Simulation summary

HSE gives the (010) surface plane of Pb5 S2 Se1 Te2 (#44) (9.3 Å thick layer) a calculated smallest valence-to-conduction band gap at the same k-point of 1.477 eV. GGA-PBEsol gives a Ge dopant on a Sb site (Ge(Sb)) in Ca2 Mn1 O6 Sb1 (#12) (1/4 substitution) (remark: not the ground state) a net spin magnetisation per cell of 14.93 μB and a largest atomic spin magnetic moment of 3.061 μB. r2SCAN+D3(BJ) predicts that an Au dopant on a Pt site (Au(Pt)) in Mo1 Pt2 W1 (#123) (1/16 substitution) has a D(E) averaged from about 0.4 eV below to about 0.4 eV above E_F of 0.721 states/eV per atom. optB88-vdW gives a Br dopant on a Se site (Br(Se)) (site 3 of 3) in Mg2 S3 Se3 Zn4 (#6) (1/6 substitution) a substitutional energy of 1.14 eV. GGA-PBEsol gives a neutral Cu interstitial defect (Cu(i)) in Cd1 S1 Te2 Zn2 (#21) (calculated in a cell of 24 atoms) a D(E) averaged from about 0.4 eV below to about 0.4 eV above E_F of 0.174 states/eV per atom. GGA-PBEsol predicts that Sc4CuAg3O8 (R-3m) has a CBM effective mass of 0.62 m_0. r²SCAN predicts that a neutral Ga vacancy (V(Ga)) (9-fold site) in Ga2 Sr2 Zn1 (#12) (calculated in a cell of 30 atoms) has a largest displacement of a host atom of 0.207 Å. r2SCAN+rVV10 predicts that the (100) surface plane of Cr1 O4 Ru1 (#65) (12.6 Å thick layer) (remark: doubtful) has a vacuum work function of 6.20 eV. EAM (force field) gives the (010) surface of Ag5Cu4 (Fmm2) (5.9 Å film) a surface energy of 0.97 J/m2. SOGGA predicts that Si substituting for Ge (4-fold site) in Sr2AgGa4Ge3 (C222) (1 in 9) has a substitutional energy of 0.24 eV. r²SCAN predicts that Co1 Nb2 Ni3 (#194) (remark: doubtful) has a Hill-averaged shear modulus G_H of 85.54 GPa, an E_Hill of 219.9 GPa, an elastic stiffness coefficient c11 of 287.5 GPa, an elastic stiffness coefficient c12 of 100.7 GPa, an elastic stiffness coefficient c13 of 111.5 GPa and an elastic stiffness coefficient c33 of 320.5 GPa. HSE gives a neutral native Pd interstitial (Pd(i)) in Bi1 La1 Pd6 (#123) (calculated in a cell of 32 atoms) a D(E) averaged from about 0.4 eV below to about 0.4 eV above E_F of 0.300 states/eV per atom.